DFT results

Within DFT (PBEsol), hexagonal Hf4C2AsSe in #187 is found to have a density of states within about 0.2 eV of the Fermi level of 0.308 states/eV per atom, a shear modulus (Hill average) of 121.9 GPa, a Young's modulus (Hill average) of 298.1 GPa, an elastic constant C11 of 306.2 GPa, an elastic constant C12 of 95.24 GPa and an elastic constant C13 of 120.2 GPa. Within DFT (r2SCAN), triclinic Mn2FePtNi4 in #2 (remark: doubtful: it relaxed to a cell whose proportions differ from the given one's by over 8%) is found to have a volume of 12.3 Å³ per atom. The neutral O vacancy (VO) (site 6 of 8) in monoclinic CdSn6ZnO8 in #6 (32 atoms per supercell, pure elements as reference) was studied in DFT (LDA) (remark: doubtful: it includes the strain energy of another functional's geometry), where its defect formation energy equals 2.83 eV. Within LAK, neutral antisite Al on the Pt sublattice (AlPt) in orthorhombic RhPtAl2 in #65 (32 atoms per supercell, pure elements as reference) (remark: doubtful: it includes the strain energy of another functional's geometry) is found to have a defect formation energy of 1.99 eV. Within HSE12s, a (101)-oriented tetragonal LaRhAsF surface in #129 (thickness t = 3.6 Å) is found to have a theoretical band gap of 0.32 eV. Within PBEsol+DMFT, a neutral C vacancy (site 1 of 5) in Nb2Si3C5 in P3m1 (40-atom cell) is found to have a largest lasting moment of a d shell in the paramagnet of 0.096 μB and a largest instantaneous moment of a d shell of 1.636 μB. Within DFT (r2SCAN), Ge3C2 in I-4m2 is found to have a density of states within about 0.4 eV of the Fermi level of 0.075 states/eV per atom. Within TM, a (010)-oriented monoclinic InGaS2Se surface in #8 (thickness t = 3.8 Å) is found to have an ionization potential of 6.08 eV. Within r2SCAN+D3(BJ)-ATM, a two-dimensional structure of rhombohedral Pt3PdSe8 in #166 (2-layer-thick film) is found to have an ionization potential of 5.52 eV. Li substituting for Si (LiSi) in C40 TaSi2 (16.7% Li-doped) was studied in DFT (r2SCAN), where its lattice constant a equals 4.778 Å, its lattice constant c equals 6.651 Å, its mean distance from the doped site to its 14 nearest neighbours equals 2.863 Å and its change in volume per atom equals 1.608 %. In substituting for Sn (InSn) in hexagonal UPt2Sn in #194 (1 of 8 replaced) was studied in DFT (PBEsol), where its substitution energy equals 0.27 eV. Within DFT (r2SCAN), orthorhombic Nb2TiVO8 in #65 is found to have an energy of formation of -2.93 eV per atom. Within DFT (PBEsol), Nb substituting for Mo (Nb_{Mo}) in cubic V2MoCr in #225 (1 of 8 replaced) is found to have a density of states within about 0.4 eV of the Fermi level of 1.010 states/eV per atom. Within PBEsol+SOC, Zn substituting for Al in Ir7Al in Fm-3m (1 in 4) is found to have a substitution energy of 1.47 eV. The neutral Hf vacancy (VHf) in cubic ScHfCo4 in #216 (24 atoms per supercell, pure elements as reference) was studied in DFT (PBEsol) (remark: doubtful: the cells may be in different spin or electronic states, so their differences needn't come from the stated change), where its defect formation energy equals 2.76 eV. Within hybrid DFT (HSE06), N substituting for O (NO) (site 1 of 2) in cubic Ba2Ir3O9 in #197 (1 of 18 replaced) is found to have a density of states within about 0.4 eV of the Fermi level of 0.235 states/eV per atom.